Ca3Al2P4 [C2/c], V_P migration, ion charge: -3, path: the easiest
functional: r²SCAN on a learned potential's paths
barrier height for migration: 0.90 eV

BaCaMgSbP [Cmc21], O_Sb defect
functional: HSE06
(+1/0) donor level above the valence band: 1.27 eV
(+1/0) donor level below the conduction band: 0.03 eV

half-Heusler MgPtSb [F-43m], (100) face, top layer MgSb, then Pt
functional: r2SCAN
E_vac − E_F: 3.99 eV

ScRh2Ge [I4/mmm], (101) surface, ending in half a plane of Ge over Rh
functional: r2SCAN
E_surf: 1.93 J/m2

Ba20Ga5Ir7O44 [Pm]
functional: r2SCAN
hull distance: 0.0 meV atom⁻¹
cohesive energy E_c: 5.31 eV atom⁻¹
theoretical density: 7.00 g/cm^3
DFT+SOC formation energy: -2.293 eV atom⁻¹

Y3IrO6 [R-3], (10-11) face, top layer a half-occupied layer of Ir, then O and O, from the bulk band edges
functional: HSE06
ionisation energy: 5.53 eV

B-Nb2O5, (100) face, top layer O, then Nb
functional: r2SCAN
E_surf: 0.94 J/m2

Gd2US5 [Pnma], (100) face, top layer a half-occupied layer of S, then U
functional: r2SCAN
E_surf: 0.88 J/m2